DFT results

With vdW-DF3-opt2, we obtain for Cu2Ga2S3Se in C2 (remark: doubtful: it includes the strain energy of another functional's geometry) an energy of mixing from CuGaSe2 and CuGaS2 in the I-42d structure of 4.732 meV/atom.